Simulation summary

## a-Si₂N₂O with coverages of 1.7 nm⁻² for NH₂, 3.4 nm⁻² for OH and 3.4 nm⁻² for NH, etch step (*N)(*O)2SiF + HF(g) → (*O)2SiF2 + *NH (HF breaking the Si-N back bond, with a neighbouring group of the surface as the proton's relay), Si site, starting neighbours F 1.59 Å, O 1.62 Å, O 1.62 Å, N 1.70 Å, the 1.70 Å bond breaks, 1.18 nm² surface cell
rev-vdW-DF2//r2SCAN+rVV10 results
remark: not checked against measurements; one patch of a glass that a learned potential made; one site of one small amorphous model; the surface is metastable, as it has a lower form
adsorption energy before reaction (negative if bound): -0.79 eV